[r2SCAN] a-InGaZnO4 (cooling rate 3 K/ps), In atom (bonded to 6 O; 3.51 Å from the defect) at an O vacancy holding one H (charge -1; as H on metal; the missing O was bonded to 2 Ga and 2 Zn; nearest metals Zn at 1.3 Å, Zn at 1.6 Å, Ga at 2.3 Å, In at 2.8 Å and Ga at 3.2 Å) (remark: such values missed their lab check, which had only other elements; a learned potential made the glass; it may ionize in a larger cell; metals trap two of the electrons, and in HSE06 such forms are almost never as stable as charge +1): nuclear quadrupole interaction constant C_Q(¹¹⁵In) = -226 MHz, quadrupole asymmetry parameter η = 0.72